Q: What does RPBE on rescaled rev-vdW-DF2 geometries give for a layer of atomic F on the Mo(111) surface (5.8 F atoms/nm²) (remark: the same calculation in rev-vdW-DF2 missed its lab check on pure metals; metastable, as a structure with another adatom moved lies lower)?
A: The integral adsorption energy per F atom relative to gaseous HF − ½ H2, negative if exothermic is -1.32 eV.